DFT results

crystal & functional & remark & Gibbs free energy change on adsorption (harmonic) at 200 °C and 10 Pa [eV] & Gibbs free energy change on adsorption (harmonic) at 300 °C and 10 Pa [eV] & Gibbs free energy change on adsorption (harmonic) at 400 °C and 10 Pa [eV] \\
\hline
CH$_3$NH$_2$ on Ni-terminated δ-Ni$_2$Si(100), axes b < a < c & optB88-vdW//rev-vdW-DF2 & the same calculation in rev-vdW-DF2 missed its lab check on binding energies & -0.20 & 0.04 & 0.28 \\